First-principles data

Calculations on sphalerite-structure Al0.67Sc0.33N:La (16.7 at.% of cations) (σ = 0, single SQS configuration, Al24Sc16La8N48) with HSE06 on r2SCAN+rVV10 geometries (remark: this method missed its lab check) yield a calculated energy band gap (counting any defect levels) of 3.28 eV.

With HSE06 on r2SCAN+rVV10 geometries, we obtain for wurtzite-type GaN with scandium substituted on 50% of the cation sites ((0001) film, +1% biaxial strain, one Ga24Sc24N48 SQS, lowest-barrier unconstrained switching path found, 48 f.u.) a calculated energy band gap (at the transition state) of 3.27 eV.

Calculations on a Ruddlesden-Popper Sr3Ti2O7 supercell (2 f.u.) in which Ca replaces 4 of the Sr atoms (lowest arrangement found, stress-free, space group Cmc21) with HSE06 on r2SCAN+rVV10 geometries (remark: not checked against measurements) yield a calculated energy band gap of 3.70 eV.

With PBEsol, we obtain for La-substituted Al0.75Sc0.25N in the layered hexagonal phase, kept flat, with La at 16.7% cation-site occupancy (Al28Sc12La8N48 SQS supercell, one configuration, coherent with wurtzite (0001) at -1% biaxial strain) (remark: the same calculation in HSE06 missed its lab check) a calculated energy band gap (counting any defect levels) of 1.52 eV.